Simulation summary

DFT (LDA) run on Bi2Sb4Se6Te3 (space group C2/m, no. 12) (remark: without LO-TO splitting) finished: highest optical phonon frequency at Γ = 185 cm⁻¹
DFT-PBE run on InGaNAs (space group P3m1) (remark: without LO-TO splitting) finished: highest optical phonon frequency at Γ = 468 cm⁻¹
MACE-MPA-0 (machine-learned potential) run on PtNiGeSi (space group Pmn21, no. 31) (remark: without LO-TO splitting) finished: highest optical phonon frequency at Γ = 329 cm⁻¹
PET-MAD-S 1.6 (machine-learned potential) run on CdAl2SnSb4 (space group Cm, no. 8) (remark: without LO-TO splitting) finished: highest optical phonon frequency at Γ = 313 cm⁻¹
rigid-ion Morse (force field) run on ZnTiO3 (space group Pna21, no. 33) (remark: doubtful; without LO-TO splitting) finished: highest optical phonon frequency at Γ = 815 cm⁻¹
PBE+D3(BJ) run on ordered InSe0.5S0.5 (space group R3m, no. 160) (remark: without LO-TO splitting) finished: highest optical phonon frequency at Γ = 264 cm⁻¹
DFT-PBEsol run on ordered Ga0.4Al0.6As0.8Sb0.2 (space group R3m, no. 160) (remark: without LO-TO splitting) finished: highest optical phonon frequency at Γ = 374 cm⁻¹
DFT-PBEsol run on SrZn2Si2 (space group Imm2, no. 44) (remark: without LO-TO splitting) finished: highest optical phonon frequency at Γ = 352 cm⁻¹
PET-OMAD-S (machine-learned potential) run on SnSi2CGe2 (space group Imm2, no. 44) (remark: without LO-TO splitting) finished: highest optical phonon frequency at Γ = 533 cm⁻¹
MACE-MPA-0 (machine-learned potential) run on PdNi (space group C2/m, no. 12) (remark: without LO-TO splitting) finished: highest optical phonon frequency at Γ = 241 cm⁻¹
DFT-PBE run on MgBe3O4 (space group Cm, no. 8) (remark: without LO-TO splitting) finished: highest optical phonon frequency at Γ = 856 cm⁻¹
DFT-PBEsol run on AgCuAl3 (space group P3m1, no. 156) (remark: without LO-TO splitting) finished: highest optical phonon frequency at Γ = 336 cm⁻¹